We ran DFT (PBEsol) on Ag [Fm-3m] and found that its ⟨v_F⟩ is 13.91 10⁵ m/s.